Simulation summary

Compound	Symmetry	Theory	Result
sodium cuprate(III)	Cmcm	r2SCAN+U	calculated Eg 1.00 eV
potassium hexafluoroyttrate	P2₁/c	r2SCAN	theoretical density 2.88 g/cm^3; energy relative to competing phases 22 meV atom⁻¹; E_coh 4.77 eV atom⁻¹